Calculated properties

Calculations on a substitutional zinc impurity at the lanthanum site in hexagonal La2O3 (P-3m1) (charge -2, spin 1/2, about Cs symmetry, nucleus: O with 1 Zn at 2.14 Å and 3 La at 2.40 to 2.43 Å, 2.14 Å from the atom with the most spin, mean of 3 alike) with PBEsol on HSE06 geometries (remark: this charge is never the stable one) yield an a_iso(¹⁷O) of -55.2 MHz, a ¹⁷O anisotropic HFCC A_aniso (A∥ = A_iso + 2A_aniso) of -5.85 MHz, a ¹⁷O nuclear quadrupole coupling e²Qq/h of -2.63 MHz and a Voronoi spin population of the atom of 0.054 electrons.
With DD-PBE0 on HSE06 geometries, we obtain for a substitutional nitrogen impurity at the oxygen site complexed with a substitutional fluorine impurity at the oxygen site in rutile GeO2 (charge +1, spin 1/2, about C2v symmetry, nucleus: O with 3 Ge at 1.81 to 1.91 Å, 2.94 Å from the atom with the most spin, mean of 2 alike) an a_iso(¹⁷O) of 1.61 MHz, a ¹⁷O anisotropic HFCC A_aniso (A∥ = A_iso + 2A_aniso) of -0.18 MHz, a ¹⁷O nuclear quadrupole coupling e²Qq/h of 7.74 MHz and a Voronoi spin population of the atom of -0.003 electrons.
With PBEsol on HSE06 geometries, we obtain for S on O's site next to W on Hf's site in monoclinic HfO2 (P21/c) (charge +1, spin 1/2, on the O site with 4 Hf at a mean 2.20 Å, about C1 symmetry, nucleus: O with 1 W at 1.95 Å and 2 Hf at 2.10 Å, 1.95 Å from the atom with the most spin) an a_iso(¹⁷O) of 1.01 MHz, a ¹⁷O anisotropic HFCC A_aniso (A∥ = A_iso + 2A_aniso) of -4.92 MHz and a Voronoi spin population of the atom of 0.037 electrons.
Calculations on a substitutional titanium impurity at the hafnium site complexed with a substitutional aluminum impurity at the zirconium site in ordered Hf0.5Zr0.5O2 (Pc) (polar orthorhombic phase, Hf and Zr in alternate (001) planes, charge -2, spin 1/2, about C1 symmetry, nucleus: O with 1 Al at 1.91 Å, 1 Hf at 2.06 Å and 1 Zr at 2.18 Å, 2.79 Å from the atom with the most spin) with PBEsol on HSE06 geometries yield an a_iso(¹⁷O) of -2.81 MHz, a ¹⁷O anisotropic HFCC A_aniso (A∥ = A_iso + 2A_aniso) of -0.77 MHz, a ¹⁷O nuclear quadrupole coupling e²Qq/h of -1.59 MHz and a Voronoi spin population of the atom of 0.005 electrons.
With DFT-HSE06, we obtain for a substitutional zinc impurity at the gallium site complexed with a substitutional iron impurity at the gallium site in β-Ga2O3 (C2/m) (charge -1, spin 5/2, on the Ga site with 4 O at a mean 1.84 Å and the Ga site with 6 O at a mean 2.00 Å, about C1 symmetry, nucleus: O with 1 Fe at 1.88 Å, 1 Ga at 1.89 Å and 1 Zn at 1.93 Å, 1.88 Å from the atom with the most spin) an a_iso(¹⁷O) of -13.7 MHz, a ¹⁷O anisotropic HFCC A_aniso (A∥ = A_iso + 2A_aniso) of -2.52 MHz, a ¹⁷O nuclear quadrupole coupling e²Qq/h of 3.24 MHz, an EFG asymmetry parameter η of 0.50, a Voronoi spin population of the atom of 0.200 electrons and a s contribution to the site's PAW-sphere spin magnetisation of 0.009 electrons.
With PBEsol on HSE06 geometries, we obtain for a substitutional palladium impurity at the zirconium site in monoclinic ZrO2 (charge +2, spin 1, about C1 symmetry, nucleus: O with 1 Pd at 1.99 Å and 2 Zr at 2.33 to 2.45 Å, with the most spin) (remark: a lower, rearranged state exists) an a_iso(¹⁷O) of -13.4 MHz, a ¹⁷O anisotropic HFCC A_aniso (A∥ = A_iso + 2A_aniso) of -35.5 MHz, a ¹⁷O nuclear quadrupole coupling e²Qq/h of -3.99 MHz and a Voronoi spin population of the atom of 0.622 electrons.
Calculations on a substitutional silicon impurity at the aluminum site complexed with a substitutional hafnium impurity at the aluminum site in theta-Al2O3 (C2/m) (charge -1, spin 1/2, on the Al site with 4 O at a mean 1.77 Å and the Al site with 6 O at a mean 1.93 Å, about Cs symmetry, nucleus: O with 4 Al at 1.81 to 1.99 Å, 4.21 Å from the atom with the most spin, mean of 2 alike) with DFT-HSE06 yield an a_iso(¹⁷O) of -20.3 MHz, a ¹⁷O anisotropic HFCC A_aniso (A∥ = A_iso + 2A_aniso) of -1.90 MHz, a ¹⁷O nuclear quadrupole coupling e²Qq/h of -0.92 MHz, an EFG asymmetry parameter η of 0.19, a Voronoi spin population of the atom of 0.019 electrons and a s contribution to the site's PAW-sphere spin magnetisation of 0.002 electrons.
With r2SCAN on HSE06 geometries, we obtain for a substitutional lithium impurity at the zinc site complexed with a substitutional copper impurity at the zinc site in ZnO (charge 0, spin 1, about Cs symmetry, nucleus: O with 1 Cu at 1.92 Å and 3 Zn at 1.98 to 2.00 Å, 1.92 Å from the atom with the most spin) (remark: in a test radical the isotropic part was over 25% off the all-electron value) an a_iso(¹⁷O) of -8.73 MHz and a ¹⁷O anisotropic HFCC A_aniso (A∥ = A_iso + 2A_aniso) of 4.49 MHz.
With DFT-HSE06, we obtain for a substitutional palladium impurity at the titanium site in tetragonal SrTiO3 (charge -1, spin 1/2, about C1 symmetry, nucleus: O with 1 Ti at 1.82 Å, 1 Pd at 2.13 Å and 3 Sr at 2.56 to 2.76 Å, 2.13 Å from the atom with the most spin, mean of 2 alike) (remark: some of the distortion may be the host's own) an a_iso(¹⁷O) of -104 MHz, a ¹⁷O anisotropic HFCC A_aniso (A∥ = A_iso + 2A_aniso) of -17.7 MHz, a ¹⁷O nuclear quadrupole coupling e²Qq/h of -2.40 MHz, an EFG asymmetry parameter η of 0.09, a Voronoi spin population of the atom of 0.111 electrons and a s contribution to the site's PAW-sphere spin magnetisation of 0.012 electrons.
With DD-PBE0 on HSE06 geometries, we obtain for Ge on Si's site next to interstitial K in α-quartz SiO2 (P3221) (charge 0, spin 1/2, about C1 symmetry, nucleus: O with 1 Si at 1.59 Å, 1 Ge at 1.90 Å and 1 K at 2.56 Å, 1.9 Å from the atom with the most spin) (remark: this charge is never the stable one) an a_iso(¹⁷O) of -158 MHz, a ¹⁷O anisotropic HFCC A_aniso (A∥ = A_iso + 2A_aniso) of -25.9 MHz, a ¹⁷O nuclear quadrupole coupling e²Qq/h of -4.43 MHz and a Voronoi spin population of the atom of 0.164 electrons.
With DD-PBE0 on HSE06 geometries, we obtain for a substitutional titanium impurity at the magnesium site complexed with a substitutional boron impurity at the magnesium site in MgO (charge -1, spin 1, about Cs symmetry, nucleus: O with 5 Mg at 1.98 to 2.06 Å, 4.7 Å from the atom with the most spin) an a_iso(¹⁷O) of -3.29 MHz, a ¹⁷O anisotropic HFCC A_aniso (A∥ = A_iso + 2A_aniso) of -0.57 MHz, a ¹⁷O nuclear quadrupole coupling e²Qq/h of 1.52 MHz and a Voronoi spin population of the atom of 0.009 electrons.
Calculations on Ti on In's site next to interstitial O in bixbyite In2O3 (Ia-3) (charge +2, spin 1/2, on the In site with 6 O at a mean 2.19 Å, about C1 symmetry, nucleus: O with 1 Ti at 1.92 Å and 3 In at 2.23 to 2.36 Å, 2.46 Å from the atom with the most spin) with PBEsol on HSE06 geometries yield an a_iso(¹⁷O) of -0.76 MHz, a ¹⁷O anisotropic HFCC A_aniso (A∥ = A_iso + 2A_aniso) of -8.01 MHz, a ¹⁷O nuclear quadrupole coupling e²Qq/h of 1.74 MHz and a Voronoi spin population of the atom of 0.052 electrons.